Calculated properties

formula, space group, system, functional, ε_zz (z normal to the (0001) plane) [%]
Hf2CSe MAX phase, -, (0001) plane strained biaxially by +0.8%, r²SCAN, -0.469
corundum-type Mg4Ta2O9, P-3c1, (0001) plane strained biaxially by +0.75%, HSE, -0.430
LaSeF, P63/mmc, (0001) plane strained biaxially by +1%, GGA-PBEsol, -0.816
magnesium beryllium cadmium telluride Mg2BeCd3Te6, P3m1, (0001) plane strained biaxially by -0.5%, HSE, 0.368
hexagonal Ta2N, P-31m, (0001) plane strained biaxially by -1.5%, r²SCAN, 1.411
Sn2Ge2Si3, R3m, (0001) plane strained biaxially by -0.8%, r²SCAN, 0.319
Hf3Ti3CoSeS, P-6, (0001) plane strained biaxially by -1.6%, r²SCAN, 1.498
As2S2Se, R3m, +0.5% biaxial strain in the (0001) plane, HSE06+D3, -0.401
titanium chromium phosphide TiCrP, P-62m, (0001) plane strained biaxially by +1.6%, r²SCAN, -1.199
titanium telluride Ti3Te4, R-3, (0001) plane strained biaxially by -2%, r²SCAN, 2.349
Hf2TaS5Te, P3m1, -0.8% biaxial strain in the (0001) plane, r2SCAN+D3(BJ), 0.363
MgCdZn2S4, R3m, -1.5% biaxial strain in the (0001) plane, r²SCAN, 1.129
YGeTaO6, P312, -3% biaxial strain in the (0001) plane, r²SCAN, 3.347
InGa6Sb5As2, R3m, (0001) plane strained biaxially by -1.5%, r²SCAN, 0.711
gadolinium hydride GdH3, P63/mmc, (0001) plane strained biaxially by -2%, GGA-PBEsol, 0.450
titanium selenide TiSe2, P63mc, (0001) plane strained biaxially by -0.8%, r2SCAN+D3(BJ), 0.423